Calculated properties

Formula  Symmetry  System  Method  Remark  Result
BaSr3AsGe3  Pmm2  -  PBEsol  -  volume 28.7 Å³ per atom
AlVO4  Fd-3m  -  HSE06  -  volume 10.8 Å³ per atom
GeBi4Te7  P-3m1  +1.5% shear strain between [1-100] and [0001]  r²SCAN+rVV10  without LO-TO splitting  ω_max(Γ) 152 1/cm
tetragonal HgMgLi2As2  #115  -  SOGGA  without LO-TO splitting  ω_max(Γ) 368 1/cm
cubic germanium(IV) selenide (GeSe2)  #205  -  PBEsol  doubtful  density of states N(E) averaged over approximately EF ± 0.4 eV 0.372 states/eV per atom
rhombohedral IrB4  #166  keeping the NiB4 lattice  TM  -  density of states N(E) averaged over approximately EF ± 0.2 eV 0.395 states/eV per atom
orthorhombic lanthanum diselenide (LaSe2)  #71  (010) in-plane biaxial strain of +0.75%  r²SCAN  -  minimum optical phonon frequency ω_min at the Γ point (imaginary modes negative) -27.71 1/cm; average electronic part of the relative permittivity 6.490; directionally averaged long-wavelength refractive index 2.548
rhombohedral Pt2PdAs2  #166  -  PET-OMat-S (machine-learned potential)  -  elastic stiffness coefficient c44 32.75 GPa; Hill-averaged Poisson ratio 0.391; longitudinal sound velocity vl (polycrystalline) 3.859 km s⁻¹; transverse sound velocity vt of the polycrystalline aggregate 1.636 km s⁻¹; θD from the mean sound velocity 210.5 K